First-principles data

W replacing Si at the coincidence-lattice interface between Ru(0001) and Si-terminated CoSi2(111), 1 solute per 0.86 nm², 7:13 surface unit cell match, twist angle 5.2°, Ru strain 2% and 2% | r²SCAN (remark: not checked against measurements; an idealized interface, with no sites tried inside the Ru; the conductor would break within itself first) | ΔE_seg (substitutional in bulk CoSi2 → Ru fracture surface, negative means binding) 2.59 eV